Computed values

1. Ba5N2S2 (C2/m): r²SCAN CBM effective mass 0.39 m₀